Computed values

Compound  Space group  System  Method  Result
Ca2RuIn  C2/m  -  r2SCAN  magnetic moment 0.00 μB/atom
K3Ag3P2  R-3m  -  AFQMC on cohesion (with the RPA's size correction)  AFQMC atomization energy per atom 2.62 eV/atom; proportion of the cohesion energy arising from correlation effects 60 %
Ni4Sb3Te2  R-3m  -  r2SCAN  elastic shear modulus 19 GPa; elastic modulus 51 GPa
Sc2Te2S  Fddd  -  r2SCAN+rVV10  magnetic moment 0.00 μB/atom
MgZr2CN2  P-3m1  -  r2SCAN  formation energy per atom -1.36 eV/atom
cubic perovskite BaMoO3  Pm-3m  double counting: fixed, bands: r2scan, kelvin: 600  r2SCAN+DMFT at 600 K with a fixed double counting, paramagnetic  Eg (DMFT, paramagnetic) 0.0 eV; largest long-lived local moment of the paramagnet along a single axis from dynamical mean-field theory 0.58 Bohr magnetons; largest instantaneous local magnetic moment along one axis from DMFT 1.81 Bohr magnetons
α-trizinc bis(orthophosphate)  -  -  HSE06  computed bandgap energy 5.57 eV
Be4Ni3Al5O16  C2/m  -  HSE06  V/N 8.2 Å³/atom
CsZr2F9  I-42m  -  r2SCAN+rVV10  elastic shear modulus 17.6 GPa; elastic modulus 41.1 GPa
Cr3S4-type tricobalt tetraselenide  -  -  r2SCAN  bulk modulus B 84 GPa
CaLaNi  Cmcm  -  r2SCAN  bulk modulus B 31 GPa
BaRh2SiS6  P1  -  r2SCAN  computed bandgap energy 1.24 eV